With PBEsol, we obtain for La5YAg4 (space group P4/mmm) a density of states within about 0.2 eV of the Fermi energy of 1.210 states/eV per atom.
Calculations on the (100) surface of Cr3Al4 (space group I4/mmm, no. 139) (6.0 Å thick film) with PBEsol (remark: doubtful: the cells may be in different spin or electronic states, so their differences needn't come from the stated change) yield a density of states within about 0.2 eV of the Fermi energy of 0.597 states/eV per atom and a spin polarisation in the vicinity of the Fermi level of -1.83 %.
Calculations on the (100) surface of Ca2CuFeO3Se (space group P4/nmm, no. 129) (9.5 Å thick film) with r2SCAN yield a density of states within about 0.2 eV of the Fermi energy of 0.145 states/eV per atom, a spin polarisation in the vicinity of the Fermi level of -31.49 % and a maximum site-projected spin moment of 3.769 Bohr magnetons.
Calculations on the (110) surface of Y5CuIn4 (space group P4/mmm, no. 123) (9.9 Å thick film) with r2SCAN yield a density of states within about 0.2 eV of the Fermi energy of 0.681 states/eV per atom.
Calculations on the (10-10) surface of Mg3La3Pt2Pd (space group P-62m, no. 189) (19.8 Å thick film) with LDA yield a density of states within about 0.2 eV of the Fermi energy of 0.823 states/eV per atom.
Calculations on TaRhCoZn (space group I-4m2) with HSE12+SOC yield a density of states within about 0.2 eV of the Fermi energy of 0.241 states/eV per atom and an average Fermi velocity of 7.528 10⁵ m/s.
Calculations on the (10-10) surface of Ti2FeAl3 (space group P63/mmc) (13.1 Å film) with LDA yield a density of states within about 0.2 eV of the Fermi energy of 1.175 states/eV per atom, a spin polarisation in the vicinity of the Fermi level of 0.81 % and a maximum site-projected spin moment of 0.054 Bohr magnetons.
Calculations on WMoCr (space group P3m1, no. 156) with HSEsol+SOC yield a density of states within about 0.2 eV of the Fermi energy of 0.310 states/eV per atom.
Calculations on a (001) thin film of Fe2Pd6Ag (thickness: approx. 8 Å, indexing: ordered cell, substitution: Co for outermost Fe) with HSE06 yield a density of states within about 0.2 eV of the Fermi energy of 0.280 states/eV per atom, a spin polarisation in the vicinity of the Fermi level of -17.87 % and a maximum site-projected spin moment of 2.603 Bohr magnetons.
Calculations on the (111) surface of ZrCd3 (space group Pm-3m) (7.5 Å film) with TM yield a density of states within about 0.2 eV of the Fermi energy of 1.035 states/eV per atom.
Calculations on a sheet of LuHCl (space group R-3m) (1 layer) with r2SCAN+rVV10+SOC yield a density of states within about 0.2 eV of the Fermi energy of 0.133 states/eV per atom.
Calculations on Zr2TiGe2 (space group P4/mbm, no. 127) with OFR2 yield a density of states within about 0.2 eV of the Fermi energy of 0.969 states/eV per atom.
Calculations on the (100) surface of Ta8Rh (space group I4/mmm, no. 139) (9.7 Å thick film) with r2SCAN yield a density of states within about 0.2 eV of the Fermi energy of 0.926 states/eV per atom.
Calculations on the (110) surface of MoNiAu2 (space group P4mm) (3.9 Å film) with HSE06 yield a density of states within about 0.2 eV of the Fermi energy of 0.236 states/eV per atom.
With r2SCAN, we obtain for the (001) surface of NbNiSi (space group Pnma, no. 62) (10.5 Å thick film) a density of states within about 0.2 eV of the Fermi energy of 0.758 states/eV per atom.
Calculations on a sheet of CrMnSe4 (space group P2/m) (1 layer) with optPBE-vdW yield a density of states within about 0.2 eV of the Fermi energy of 0.434 states/eV per atom, a spin polarisation in the vicinity of the Fermi level of 75.96 % and a maximum site-projected spin moment of 2.994 Bohr magnetons.
With HSE06, we obtain for the (100) surface of PtAl3 (space group Pnma, no. 62) (3.4 Å thick film) a density of states within about 0.2 eV of the Fermi energy of 0.378 states/eV per atom.
Calculations on the (100) surface of LuPtAl (space group Pnma, no. 62) (10.0 Å thick film) with PBEsol (remark: doubtful) yield a density of states within about 0.2 eV of the Fermi energy of 0.575 states/eV per atom.
Calculations on the (10-10) surface of SrPd2In (space group P63/mmc) (7.9 Å film) with PBEsol (remark: doubtful) yield a density of states within about 0.2 eV of the Fermi energy of 0.525 states/eV per atom.
Calculations on the (001) surface of Mg5Rh4Ga2 (space group P-1, no. 2) (7.5 Å thick film) with HISS yield a density of states within about 0.2 eV of the Fermi energy of 0.307 states/eV per atom.
Calculations on the (100) surface of PtNi8 (space group I4/mmm, no. 139) (3.7 Å thick film) with PBEsol+SOC yield a density of states within about 0.2 eV of the Fermi energy of 1.817 states/eV per atom, a maximum site-projected spin moment of 0.773 Bohr magnetons and a maximum absolute m_orb over all atomic sites of 0.098 Bohr magnetons.
With WC, we obtain for MgTi2Mo (space group P4/mmm) a density of states within about 0.2 eV of the Fermi energy of 1.071 states/eV per atom and an average Fermi velocity of 2.554 10⁵ m/s.
Calculations on the (10-11) surface of Sc4Ir2Rh (space group R-3m, no. 166) (7.6 Å thick film) with r2SCAN yield a density of states within about 0.2 eV of the Fermi energy of 0.679 states/eV per atom.
Calculations on the (0001) surface of Ru2Co5 (space group R-3m) (14.2 Å film) with AM05 yield a density of states within about 0.2 eV of the Fermi energy of 1.548 states/eV per atom, a spin polarisation in the vicinity of the Fermi level of -35.61 % and a maximum site-projected spin moment of 1.678 Bohr magnetons.
With AM05, we obtain for the (010) surface of Ca3Pd2Sn3 (space group C2/m, no. 12) (6.9 Å thick film) a density of states within about 0.2 eV of the Fermi energy of 0.513 states/eV per atom.
With r2SCAN+D3(BJ), we obtain for PtAs (space group P63/mmc, no. 194) a density of states within about 0.2 eV of the Fermi energy of 0.478 states/eV per atom and an average Fermi velocity of 6.636 10⁵ m/s.
Calculations on Sc2FeIn (space group P4/mmm, no. 123) with TASK yield a density of states within about 0.2 eV of the Fermi energy of 0.289 states/eV per atom and an average Fermi velocity of 5.514 10⁵ m/s.
With PBEsol, we obtain for the (10-10) surface of Fe3Pt (space group P63/mmc) (11.2 Å film) a density of states within about 0.2 eV of the Fermi energy of 1.078 states/eV per atom, a spin polarisation in the vicinity of the Fermi level of -44.89 % and a maximum site-projected spin moment of 2.910 Bohr magnetons.
Calculations on the (001) surface of Sb5Se8 (space group F-43m, no. 216) (5.8 Å thick film) with PBEsol yield a density of states within about 0.2 eV of the Fermi energy of 0.348 states/eV per atom.
Calculations on CoGe2 (space group I4/mcm, no. 140) with PBEsol yield a density of states within about 0.2 eV of the Fermi energy of 0.423 states/eV per atom.
With PBEsol, we obtain for the (10-10) surface of Mg3Y3PtSi2 (space group P-62m, no. 189) (18.6 Å thick film) a density of states within about 0.2 eV of the Fermi energy of 0.462 states/eV per atom.
Calculations on the (100) surface of V2MnPd6 (space group C2/m, no. 12) (8.1 Å thick film) with PBEsol (remark: doubtful) yield a density of states within about 0.2 eV of the Fermi energy of 0.860 states/eV per atom, a spin polarisation in the vicinity of the Fermi level of -51.12 % and a maximum site-projected spin moment of 3.022 Bohr magnetons.